DFT results

## AgBS2 in I-42d
HSE06+BSE results
index of refraction at 589 nm (excitons included): 2.818

## CsGeF3 in R3c
G0W0+BSE results
index of refraction at 589 nm (excitons included): 1.644

## AlN (aluminum nitride) in P42/mnm
HSE06+BSE results
index of refraction at 589 nm (excitons included): 2.155
lab value: AlN (wurtzite, P63mc): refractive index = 2.1 (at 555 nm, 300 K)

## RbNaMgO2 in C2/c
HSE06+BSE results
index of refraction at 589 nm (excitons included): 1.873

## ZrO2 in P42/nmc, +3% uniaxial strain along [100], other dimensions held
HSE06+BSE results
index of refraction at 589 nm (excitons included): 2.342
lab value: ZrO2 (tetragonal, P42/nmc): refractive index = 2.05 (film, visible region, approximate)

## SrCa3O4 in Pm-3m
HSE06+BSE results
index of refraction at 589 nm (excitons included): 1.962

## ordered Sc0.5Al0.5N in Pmc21, +1.5% uniaxial strain along [010]
HSE06+BSE results
index of refraction at 589 nm (excitons included): 2.522

## ordered K0.5Na0.5BaBr3 in R3, +0.75% biaxial strain in the (0001) plane
G0W0+BSE results
index of refraction at 589 nm (excitons included): 1.740

## Na3F2Cl in P-3m1
HSE06+BSE results
index of refraction at 589 nm (excitons included): 1.592

## B1 magnesium oxide
HSE06+BSE results
index of refraction at 589 nm (excitons included): 1.811
lab value: refractive index = 1.737 (periclase, single crystal, at 589 nm, synthetic)

## Cd2PbSrO2S2 in P3m1, on the lattice of SrPbZn2O2S2
HSE06+BSE results
index of refraction at 589 nm (excitons included): 2.764

## Li2H4O2BrI in Pmm2
G0W0+BSE results
index of refraction at 589 nm (excitons included): 1.813

## Mg2NF in I41/amd, at 20 GPa
HSE06+BSE results
index of refraction at 589 nm (excitons included): 1.927

## yttrium gold selenide (YAuSe2) in R-3m
G0W0+BSE results
index of refraction at 589 nm (excitons included): 2.620

## t-hafnium oxide, at 7.5 GPa
HSE06+BSE results
index of refraction at 589 nm (excitons included): 2.304
lab value: HfO2 (phase not stated) at ambient pressure: refractive index = 1.95 (infrared)

## ordered Mg0.75Zn0.25O in Pmmm, -2% uniaxial strain along [010]
HSE06+BSE results
index of refraction at 589 nm (excitons included): 1.908